{"compound": "GeSn4C5", "space_group": "R3m", "method": "PBEsol", "DOS near E_F (about ±0.2 eV) [states/eV per atom]": 0.165}